Simulation summary

indium monosulfide (InS) in Pnma / SCAN / density of states within about 0.2 eV of the Fermi level 0.195 states/eV per atom
Zr₂AlC MAX phase / DFT (LDA) / density of states within about 0.2 eV of the Fermi level 0.335 states/eV per atom